DFT results

| Compound | Symmetry | Case | Method | Average DOS within approximately ±0.4 eV of the Fermi level [states/eV per atom] |
|---|---|---|---|---|
| Janus PtSSe | P3m1 | neutral Cu interstitial, 27-atom cell | vdW-DF2 | 0.261 |
| Li2Ga2SiGe | P-4m2, no. 115 | neutral Ge on the Ga site (Ge(Ga)), 24 atoms per supercell | SCAN | 0.166 |